Be₃CuRu₂ [P3̄m1, trigonal], spin-paired calculation by r2SCAN → mass per unit volume 7.94 g/cm³, cohesive energy per atom 4.89 eV atom⁻¹, total density of states (TDOS) at E_F 0.38 per eV per atom
Al₇La₃SrSi [R3m, rhombohedral] by r2SCAN → mass per unit volume 4.50 g/cm³, cohesive energy per atom 4.08 eV atom⁻¹, total density of states (TDOS) at E_F 0.64 per eV per atom
NiO2 [Pnnm] by r2SCAN+U → mass per unit volume 5.67 g/cm³, total density of states (TDOS) at E_F 0.50 per eV per atom
AuAgK₂S₂ [Pmma, orthorhombic] by r2SCAN → mass per unit volume 4.57 g/cm³, decomposition energy (negative if stable) 9 meV/atom, cohesive energy per atom 3.15 eV atom⁻¹
CaPdZn [Pnma] by r2SCAN → mass per unit volume 5.88 g/cm³, decomposition energy (negative if stable) -17 meV/atom, cohesive energy per atom 3.19 eV atom⁻¹, total density of states (TDOS) at E_F 0.37 per eV per atom
BiAgF₄ [I4₁/amd, tetragonal] by r2SCAN → mass per unit volume 7.18 g/cm³, decomposition energy (negative if stable) 16 meV/atom, cohesive energy per atom 3.56 eV atom⁻¹
Rb2IrF6 [P-3m1] by r2SCAN → mass per unit volume 5.42 g/cm³, cohesive energy per atom 3.98 eV atom⁻¹
MnNa₂KF₆ [P1̄, triclinic] by r2SCAN+U → mass per unit volume 3.12 g/cm³, decomposition energy (negative if stable) 11 meV/atom
MgSn(OH)6 [R3] by r2SCAN+rVV10 → mass per unit volume 3.52 g/cm³, cohesive energy per atom 4.15 eV atom⁻¹; vs expt.: MgSn(OH)6 (schoenfliesite, Pn-3): density 3.483 g/cm³
scheelite SrWO4 [I41/a] by r2SCAN+rVV10 → mass per unit volume 6.44 g/cm³, decomposition energy (negative if stable) -106 meV/atom, cohesive energy per atom 6.55 eV atom⁻¹; vs expt.: density 6.354 g/cm³ (scheelite)
Mo₂VB₆ [R3̄m, rhombohedral] by r2SCAN → mass per unit volume 6.56 g/cm³, decomposition energy (negative if stable) 1 meV/atom, cohesive energy per atom 6.45 eV atom⁻¹, total density of states (TDOS) at E_F 0.31 per eV per atom
ThIr4B4 [P42/n] by r2SCAN → mass per unit volume 14.71 g/cm³, decomposition energy (negative if stable) 4 meV/atom, cohesive energy per atom 7.21 eV atom⁻¹, total density of states (TDOS) at E_F 0.30 per eV per atom
Ti₃ScS₆ [C2/m, monoclinic] by r2SCAN → mass per unit volume 3.36 g/cm³, decomposition energy (negative if stable) 12 meV/atom, cohesive energy per atom 5.35 eV atom⁻¹, total density of states (TDOS) at E_F 0.23 per eV per atom
Ga₂BaSe₄ [Cccm, orthorhombic] by r2SCAN → mass per unit volume 4.78 g/cm³, decomposition energy (negative if stable) -37 meV/atom, cohesive energy per atom 3.83 eV atom⁻¹; vs expt.: density 4.78 g/cm³ (SrAl2Se4 type, directly measured density)
Bi₂InNaK₂ [Ibam, orthorhombic] by r2SCAN+rVV10 → mass per unit volume 4.94 g/cm³, decomposition energy (negative if stable) -50 meV/atom, cohesive energy per atom 2.30 eV atom⁻¹
MoTlF₆ [C2/m, monoclinic] by r2SCAN+U → mass per unit volume 5.18 g/cm³, decomposition energy (negative if stable) 5 meV/atom
ytterbium vanadate [F4̄3m, cubic] by LDA → mass per unit volume 2.93 g/cm³, total density of states (TDOS) at E_F 1.64 per eV per atom
NiInO3 [Cmcm] by r2SCAN+U → mass per unit volume 6.55 g/cm³, decomposition energy (negative if stable) 112 meV/atom, total density of states (TDOS) at E_F 0.05 per eV per atom
OsPS [P21/c] by r2SCAN → mass per unit volume 9.12 g/cm³, decomposition energy (negative if stable) -91 meV/atom, cohesive energy per atom 5.46 eV atom⁻¹; vs expt.: density 9.24 g/cm³ (arsenopyrite type, 298 K, X-ray density)
CdSrPF [P4/nmm, tetragonal] by r2SCAN → mass per unit volume 5.13 g/cm³, cohesive energy per atom 3.80 eV atom⁻¹
Hf₂AsTe [R3m, rhombohedral] by r2SCAN → mass per unit volume 10.53 g/cm³, cohesive energy per atom 5.25 eV atom⁻¹, total density of states (TDOS) at E_F 0.75 per eV per atom
TiSc₂B₅ [Cmcm, orthorhombic] by PBE → mass per unit volume 3.91 g/cm³, decomposition energy (negative if stable) 51 meV/atom, cohesive energy per atom 6.42 eV atom⁻¹, total density of states (TDOS) at E_F 0.35 per eV per atom
Rh₂PtO₅ [C2/c, monoclinic] by r2SCAN → mass per unit volume 9.13 g/cm³, decomposition energy (negative if stable) 135 meV/atom, cohesive energy per atom 4.55 eV atom⁻¹, total density of states (TDOS) at E_F 0.10 per eV per atom
Mg₃Cl₅F [P31m, trigonal] by r2SCAN+rVV10 → mass per unit volume 2.36 g/cm³, decomposition energy (negative if stable) 50 meV/atom, cohesive energy per atom 3.89 eV atom⁻¹